With RPBE against the same structure relaxed again, we obtain for NiZrSc (space group P4/mbm) (compare: structure) a RPBE energy relative to the lower-energy structure reported for its trial of 73 meV per atom.
Calculations on Mg2Lu (space group Cmcm) (compare: structure) with RPBE against the same structure yield a RPBE energy relative to the lower-energy structure reported for its trial of 25 meV per atom.
Calculations on monoclinic TiO (compare: structure) with RPBE against the same structure relaxed again yield a RPBE energy relative to the lower-energy structure reported for its trial of 29 meV per atom.
Calculations on CsCl-type AlPd (compare: structure) with RPBE against the same structure relaxed again yield a RPBE energy relative to the lower-energy structure reported for its trial of 35 meV per atom.